Calculated properties

monoclinic Zr11ScNb2Rh10 [Cm] by r²SCAN => DOS within ~0.4 eV of EF 0.691 states/eV per atom
monoclinic TaMo3Se7Te [Cm], V(Se)^0 defect (site 3 of 7), supercell size: 24 atoms by mBEEF => DOS within ~0.4 eV of EF 0.230 states/eV per atom
tetragonal Ba2Bi [I4/mmm] by LAK => DOS within ~0.4 eV of EF 0.528 states/eV per atom
cubic Rh2CuSi [Fm-3m] by optB86b-vdW => DOS within ~0.4 eV of EF 0.451 states/eV per atom
tetragonal Ba2NiPd3P8 [P-4m2] by OFR2 => DOS within ~0.4 eV of EF 0.325 states/eV per atom
cubic ScAgZn2 [Fm-3m], V(Ag)^0 defect, supercell size: 32 atoms by HSE06 => DOS within ~0.4 eV of EF 0.353 states/eV per atom
rhombohedral La3BiO [R-3m], S(O) defect, 1 in every 9 substituted by MS0 => DOS within ~0.4 eV of EF 1.029 states/eV per atom
tetragonal Co3Ni4Cu [P4mm] by AM05 => DOS within ~0.4 eV of EF 1.220 states/eV per atom, spin polarisation near the Fermi level -60.62 %, maximum local spin moment 1.672 μ_B
Mn6Al2GaB6 [C2/m] by r²SCAN (remark: doubtful: the cells may be in different spin or electronic states, so their differences needn't come from the stated change) => DOS within ~0.4 eV of EF 0.423 states/eV per atom, spin polarisation near the Fermi level 29.88 %, maximum local spin moment 1.102 μ_B
tetragonal W2Rh9Ga [P4/mmm], In(Ga) defect, 1 in every 4 substituted by r²SCAN => DOS within ~0.4 eV of EF 0.646 states/eV per atom
tetragonal La3W2N6 [I4/mmm] by HSE06 => DOS within ~0.4 eV of EF 0.269 states/eV per atom
monoclinic Hf2Ti3C4 [C2/m] by HSE06 => DOS within ~0.4 eV of EF 0.204 states/eV per atom
trigonal WMoAl10 [P312], V(Al)^0 defect (site 2 of 5), supercell size: 36 atoms by r²SCAN (remark: doubtful: the average over energy may be far from the value at the Fermi level itself, and can even change the other way) => DOS within ~0.4 eV of EF 0.292 states/eV per atom
monoclinic TiBi4 [C2/c], Hf(Ti) defect, 1 in every 6 substituted by r²SCAN => DOS within ~0.4 eV of EF 0.721 states/eV per atom
cubic Mn11Si5 [Pm-3m], V(Mn)^0 defect (next to 8 Mn), supercell size: 32 atoms by BEEF-vdW => DOS within ~0.4 eV of EF 0.831 states/eV per atom, spin polarisation near the Fermi level -3.04 %, total magnetic moment per cell 23.8 μ_B, maximum local spin moment 2.094 μ_B
tetragonal Ni2ZrGe2 [P4/nmm], Si(Ge) defect (5-fold site), 1 in every 16 substituted by PBEsol => DOS within ~0.4 eV of EF 0.532 states/eV per atom